Calculated properties

Y2Al3BN6 [Cm] by SevenNet-0 (machine-learned potential) -> lowest zone-centre optic mode frequency (negative when imaginary) -531.6 cm⁻¹
Sn4ZnTe5 [I4/mmm] by MACE-MPA-0 (machine-learned potential) -> lowest zone-centre optic mode frequency (negative when imaginary) -89.09 cm⁻¹
MgSe [P63mc], at the lattice parameters of MgS by MACE-MPA-0+D3(BJ) (machine-learned potential) -> lowest zone-centre optic mode frequency (negative when imaginary) 17.40 cm⁻¹
Ge5SiN8 [F-43m] by PBE -> lowest zone-centre optic mode frequency (negative when imaginary) 140.3 cm⁻¹, average ε∞ 6.693, directionally averaged long-wavelength refractive index 2.587, double refraction (ne − no) 0.000
NbWMoSi6 [Imm2] by MACE-MPA-0 (machine-learned potential) -> lowest zone-centre optic mode frequency (negative when imaginary) 130.3 cm⁻¹
LiLaRu2O6 [P4/mmm] by SevenNet-l3i5 (machine-learned potential) -> lowest zone-centre optic mode frequency (negative when imaginary) -261.5 cm⁻¹
ordered In0.5Ga0.5Te [R3m] by PBE+D3(BJ) -> lowest zone-centre optic mode frequency (negative when imaginary) 38.64 cm⁻¹
Rb2PtF6 [P-3m1] by r2SCAN -> lowest zone-centre optic mode frequency (negative when imaginary) 75.87 cm⁻¹, average ε∞ 2.370, directionally averaged long-wavelength refractive index 1.539, double refraction (ne − no) -0.036 [lab value: refractive index 1.508 (single crystal, least principal value)]
HfSnO4 [Cm] by r2SCAN -> lowest zone-centre optic mode frequency (negative when imaginary) 86.56 cm⁻¹, average ε∞ 3.709, directionally averaged long-wavelength refractive index 1.926
Hg2PBr, 2D sheet by PBEsol -> lowest zone-centre optic mode frequency (negative when imaginary) 20.33 cm⁻¹
CdSiN2 [P3m1], at the lattice parameters of ZnSiN2 by optB88-vdW -> lowest zone-centre optic mode frequency (negative when imaginary) 72.20 cm⁻¹
ordered Hf0.25Zr0.75O2 [Pmm2], (100) biaxial strain, ε = +1.6% by PBE -> lowest zone-centre optic mode frequency (negative when imaginary) -62.87 cm⁻¹